Calculated properties

| Crystal | Space group | Case | Functional | Remark | Result |
|---|---|---|---|---|---|
| NaLiB2O4 | I-4 | -3.6% uniaxial strain along [110] | PBE | - | energy relative to the unstrained cell 6.199 meV/atom; uniaxial stress, positive in tension -6.381 GPa |
| hexagonal diamond Sn | P63/mmc | -1% biaxial strain in the (11-20) plane | PET-OMat-S (machine-learned potential) | - | energy relative to the unstrained cell 1.742 meV/atom; mean in-plane stress, positive in tension -0.770 GPa |
| ZnCdTe2 | No. 160 | (0001) in-plane biaxial strain of +1.5% | MACE-MPA-0 (machine-learned potential) | - | energy relative to the unstrained cell 3.343 meV/atom; mean in-plane stress, positive in tension 1.053 GPa |
| LuLaIr6B4 | P6/mmm | +3% uniaxial strain along [0001], other dimensions held | PBE | doubtful | energy relative to the unstrained cell 13.04 meV/atom |
| Ga4AlN5 | No. 119 | under biaxial strain of +1.5% in the (100) plane, other dimensions fixed | SevenNet-l3i5 (machine-learned potential) | - | energy relative to the unstrained cell 6.812 meV/atom; mean in-plane stress, positive in tension 6.161 GPa |
| BaCaZr2O6 | No. 44 | ε_[100] = -2.25%, uniaxial | PBE | - | energy relative to the unstrained cell 4.994 meV/atom; uniaxial stress, positive in tension -4.820 GPa |
| ReSb4 | P-1 | +0.5% biaxial strain in the (100) plane | PET-OMat-S (machine-learned potential) | - | energy relative to the unstrained cell 0.559 meV/atom; mean in-plane stress, positive in tension 0.682 GPa |
| La2ScAlO6 | No. 87 | (001) in-plane biaxial strain of +3% | r²SCAN | - | energy relative to the unstrained cell 19.57 meV/atom; mean in-plane stress, positive in tension 8.435 GPa |
| MgSiN2 | P3m1 | +0.5% biaxial strain in the (0001) plane | PBE | - | energy relative to the unstrained cell 0.592 meV/atom; mean in-plane stress, positive in tension 1.767 GPa |
| YNbPtZn | No. 6 | (001) in-plane biaxial strain of +0.5% | CHGNet 0.3.0 (machine-learned potential) | doubtful: it relaxed to a cell whose proportions differ from the given one's by over 8% | energy relative to the unstrained cell 0.474 meV/atom; mean in-plane stress, positive in tension 0.750 GPa |
| Pb8Se7Te | No. 12 | under biaxial strain of +2% in the (100) plane, other dimensions fixed | GFN1-xTB (tight binding) | - | energy relative to the unstrained cell 12.96 meV/atom; mean in-plane stress, positive in tension 3.802 GPa |
| SnSi3O8 | Cmmm | +2% biaxial strain in the (001) plane | PET-OMat-S (machine-learned potential) | - | energy relative to the unstrained cell 8.137 meV/atom; mean in-plane stress, positive in tension 6.735 GPa |
| PbSiP2 | No. 156 | (0001) in-plane biaxial strain of -1.6% | PBE+D3 | - | energy relative to the unstrained cell 5.542 meV/atom; mean in-plane stress, positive in tension -2.188 GPa |
| CoNi3Si8 | Pm-3m | -0.8% biaxial strain in the (110) plane | SevenNet-0 (machine-learned potential) | - | energy relative to the unstrained cell 0.618 meV/atom; mean in-plane stress, positive in tension -0.972 GPa |
| ScGeSbTe4 | No. 67 | (001) in-plane biaxial strain of +1.6% | MACE-MPA-0 (machine-learned potential) | - | energy relative to the unstrained cell 3.332 meV/atom; mean in-plane stress, positive in tension 1.061 GPa |
| OsRuAs4 | No. 10 | ε_[001] = -1.5%, uniaxial | PET-MAD-S 1.6 (machine-learned potential) | - | energy relative to the unstrained cell 4.089 meV/atom; uniaxial stress, positive in tension -5.190 GPa |
| HfTiGe2 | No. 51 | ε_[001] = -1.2%, uniaxial | PET-MAD-S 1.6 (machine-learned potential) | - | energy relative to the unstrained cell 0.856 meV/atom; uniaxial stress, positive in tension -1.356 GPa |
| YTlOSe | No. 25 | (010) in-plane biaxial strain of +1.6% | PET-MAD-S 1.6 (machine-learned potential) | doubtful: it relaxed to a cell whose proportions differ from the given one's by over 8% | energy relative to the unstrained cell 3.038 meV/atom; mean in-plane stress, positive in tension 0.952 GPa |
| Cu3S2Se | No. 187 | (0001) in-plane biaxial strain of -1.5% | SevenNet-l3i5 (machine-learned potential) | - | energy relative to the unstrained cell 4.779 meV/atom; mean in-plane stress, positive in tension -2.900 GPa |
| Ge3N4 | P31c | +3.6% uniaxial strain along [0001], other dimensions held | SevenNet-0 (machine-learned potential) | - | energy relative to the unstrained cell 13.56 meV/atom; uniaxial stress, positive in tension 9.203 GPa |
| Ti2SSe3 | - | 2D form, +1.5% in-plane uniaxial strain perpendicular to the shortest lattice vector | PET-OMAD-S (machine-learned potential) | - | energy relative to the unstrained cell 1.350 meV/atom; uniaxial stress, positive in tension 0.843 N/m |
| Sr3TiMoO7 | I4mm | +3% biaxial strain in the (100) plane | PET-OMat-S (machine-learned potential) | - | energy relative to the unstrained cell 17.68 meV/atom; mean in-plane stress, positive in tension 6.673 GPa |
| LuAuGe | No. 186 | ε_[11-20] = -0.75%, uniaxial | PET-OMat-S (machine-learned potential) | - | energy relative to the unstrained cell 0.373 meV/atom; uniaxial stress, positive in tension -0.778 GPa |
| K2SeBr6 | Fm-3m | +2% uniaxial strain along [111], other dimensions held | MACE-MPA-0+D3(BJ) (machine-learned potential) | - | energy relative to the unstrained cell 1.223 meV/atom; uniaxial stress, positive in tension 0.581 GPa |
| CaB6 | Pm-3m | +2.4% biaxial strain in the (110) plane, other dimensions held | rVV10 | - | energy relative to the unstrained cell 12.42 meV/atom; mean in-plane stress, positive in tension 7.704 GPa |
| Sr3HfTi2O9 | No. 164 | (0001) in-plane biaxial strain of -1.5% | PBEsol | - | energy relative to the unstrained cell 6.420 meV/atom; mean in-plane stress, positive in tension -5.350 GPa |
| Li2Ga2Se3S | No. 8 | under biaxial strain of +2% in the (001) plane, other dimensions fixed | PBEsol | - | energy relative to the unstrained cell 4.018 meV/atom; mean in-plane stress, positive in tension 1.467 GPa |
| InS | - | sheet, +1.2% uniaxial strain along a shortest lattice vector | PBEsol | - | energy relative to the unstrained cell 0.785 meV/atom; uniaxial stress, positive in tension 0.663 N/m |
| SiSn | No. 156 | (11-20) in-plane biaxial strain of +1% | MACE-MPA-0 (machine-learned potential) | - | energy relative to the unstrained cell 1.551 meV/atom; mean in-plane stress, positive in tension 0.906 GPa |
| CdZnSSe | No. 156 | (0001) in-plane biaxial strain of -1.5% | Stillinger-Weber (force field) | - | energy relative to the unstrained cell 4.469 meV/atom; mean in-plane stress, positive in tension -2.041 GPa |
| indium (In) | No. 139 | under biaxial strain of +3.6% in the (001) plane, other dimensions fixed | PET-MAD-S 1.6 (machine-learned potential) | - | energy relative to the unstrained cell 14.51 meV/atom; mean in-plane stress, positive in tension 2.290 GPa |
| MgZn3O4 | P3m1 | +1% biaxial strain in the (0001) plane, other dimensions held | PBE | - | energy relative to the unstrained cell 2.175 meV/atom; mean in-plane stress, positive in tension 2.808 GPa |